DFT-PBE run on GaTe, neutral Ga vacancy in a sheet, under +2.4% of biaxial strain in its plane, 36-atom cell finished: total spin magnetic moment of the cell = 1 Bohr magnetons, maximum local spin moment = 0.120 Bohr magnetons